Calculated properties

According to r2SCAN+rVV10//rev-vdW-DF2, HCHO* → HCO* + H* on acac-precovered Mo(110) (2.3 acac/nm²) (1.75 nm² cell, acac: acetylacetonate) (remark: the same calculation in rev-vdW-DF2 missed its lab check on clean surfaces' barriers; the layer has a lower arrangement that the search missed; any barrier to entering the layer is left out) has an ETS relative to the gas-phase reactant of -1.93 eV.